Task: estimate the BEEF-vdW result for lithium lutetium bismuth telluride (Li2LuBiTe4) (P2/m).
Answer: m_h* (harmonic average over directions) 0.303 m0